First-principles data

Crystal	Space group	Functional	Formation energy from the elements [eV per atom]
RuRh<sub>2</sub>Pt intermetallic	No. 119	r2SCAN meta-GGA	0.0